formula	space group	functional	remark	energy of mixing from CdHgZn2S4 and CdHgZn2Se4 in the Pm structure [meV/atom]
CdHgZn₂Se₂S₂	Pm	PBEsol+D3	doubtful: it includes the strain energy of another functional's geometry	6.573